{"formula": "As4FeIr3Rb2", "sg": "C222", "xc": "DFT-r2SCAN", "electronic DOS in a window of about ±0.4 eV centered on the Fermi energy [states/eV per atom]": 0.235, "max. Γ phonon freq. (computed cell) [cm⁻¹]": 292.1}
{"formula": "AgAu2Cu9", "sg": "P-3m1", "xc": "optPBE-vdW", "electronic DOS in a window of about ±0.4 eV centered on the Fermi energy [states/eV per atom]": 0.277}
{"formula": "Ga3Sc4Si5", "sg": "Cm", "xc": "DFT-PBEsol", "electronic DOS in a window of about ±0.4 eV centered on the Fermi energy [states/eV per atom]": 0.473}
{"formula": "Gd2La2ON3", "sg": "Pm", "xc": "DFT-HSE06", "electronic DOS in a window of about ±0.4 eV centered on the Fermi energy [states/eV per atom]": 0.166, "spin polarisation near the Fermi level [%]": 5.15, "max. atomic spin moment ms [Bohr magnetons]": 7.004}
{"formula": "CoCu4PtSc6", "sg": "C2/m", "xc": "DFT-PBEsol", "electronic DOS in a window of about ±0.4 eV centered on the Fermi energy [states/eV per atom]": 0.717, "Hill shear modulus [GPa]": 46.17, "modulus of elasticity (Hill average) [GPa]": 121.6, "max. Γ phonon freq. (computed cell) [cm⁻¹]": 266.5, "mixing enthalpy with respect to Cmmm Sc3CoCu2 and Cmmm Sc3PtCu2 [meV atom⁻¹]": 3.500, "Poisson's ratio from the Hill-averaged bulk and shear moduli": 0.317}
{"formula": "Ca2CdPd2", "sg": "C2/m", "xc": "r²SCAN+D3(BJ)", "electronic DOS in a window of about ±0.4 eV centered on the Fermi energy [states/eV per atom]": 0.406}
{"formula": "As2In6P3Sb", "sg": "C2/m", "xc": "DFT-HSE06", "electronic DOS in a window of about ±0.4 eV centered on the Fermi energy [states/eV per atom]": 0.378}
{"formula": "HfTiN", "sg": "Cmmm", "xc": "DFT-PBEsol", "electronic DOS in a window of about ±0.4 eV centered on the Fermi energy [states/eV per atom]": 0.477, "max. Γ phonon freq. (computed cell) [cm⁻¹]": 615.2, "mixing enthalpy with respect to P42/mnm Ti2N and P42/mnm Hf2N [meV atom⁻¹]": 8.732}
{"formula": "NbS4Ti", "sg": "P-1", "xc": "r²SCAN+D3(BJ)", "electronic DOS in a window of about ±0.4 eV centered on the Fermi energy [states/eV per atom]": 0.456, "max. Γ phonon freq. (computed cell) [cm⁻¹]": 402.8}
{"formula": "Ca3Lu2Rh6Y", "sg": "Cmmm", "xc": "DFT-PBEsol", "electronic DOS in a window of about ±0.4 eV centered on the Fermi energy [states/eV per atom]": 0.381}
{"formula": "CoMgPt2", "sg": "C2/m", "xc": "DFT-HSE06", "electronic DOS in a window of about ±0.4 eV centered on the Fermi energy [states/eV per atom]": 0.261, "spin polarisation near the Fermi level [%]": -29.64, "max. atomic spin moment ms [Bohr magnetons]": 2.566}
{"formula": "Nb4AsP3", "sg": "Cm", "xc": "HSE03", "electronic DOS in a window of about ±0.4 eV centered on the Fermi energy [states/eV per atom]": 0.176}